Calculated properties

unsupported 6-cation-layer HfO2 (100) slab cleaved from the monoclinic P21/c phase, bare surfaces by r²SCAN+rVV10 (remark: not checked against measurements) => surface stress along the cell's 5.18 Å edge (positive if tensile) 0.78 N/m, surface stress perpendicular to the cell's 5.18 Å edge (positive if tensile) -0.33 N/m, magnitude of the shear surface stress along the cell's 5.18 Å edge 0.00 N/m
substrate-free Hf0.5Zr0.5O2 film 8 cation layers thick, cut parallel to the (100) plane of the tetragonal P42/nmc crystal, indices in the a, b, c = 3.6, 3.6, 5.2 Å setting, Hf/Zr alternating plane by plane, after adsorption of 2 H2O per side per 37 Å² cell by r²SCAN+rVV10 (remark: not checked against measurements) => surface stress along the cell's 5.18 Å edge (positive if tensile) -1.03 N/m, surface stress perpendicular to the cell's 5.18 Å edge (positive if tensile) 2.31 N/m, magnitude of the shear surface stress along the cell's 5.18 Å edge 0.74 N/m